First-principles data

| crystal | system | theory | remark | result |
|---|---|---|---|---|
| pristine Ru(0001) | Ru atom (bonded to 6 C, and to 3 Ru of the surface) of intact adsorbed (2,4-dimethylpentadienyl)(ethylcyclopentadienyl)ruthenium, θ = 0.99 nm⁻² | RPBE ΔSCF on r²SCAN+rVV10 geometries | its lab check passed, but had no case like this; partly dissociated, with a bond stretched by over 18%; less sure for a transition metal in a compound | core-level Ru 3d5/2 binding energy (from the Fermi level, calibrated to one measured line) 279.77 eV; core-level Ru 3d5/2 binding-energy shift (relative to the substrate's own line) -0.22 eV |
| clean (110) surface of RuAl | surface Ru atom (bonded to H, 6 Al and 4 Ru; 0.1 Å above the adsorbate-free surface's top heavy atom) beside reacted AlHMe2 (split into C2H6Al (on Ru) and H (on Ru)), θ = 1.00 nm⁻² | PBEsol ΔSCF on r²SCAN+rVV10 geometries | its lab check passed, but had no case like this; its calibration, in a metal, may not carry over; other products may be lower | core-level Ru 3d5/2 binding energy (from the Fermi level, calibrated to one measured line) 278.62 eV |